Calculated properties

optB88-vdW gives Cd3Be2Se4Te (No. 160) (remark: doubtful: the gap is so narrow that the bands may be crossed or inverted) a calculated smallest direct gap of 0.070 eV.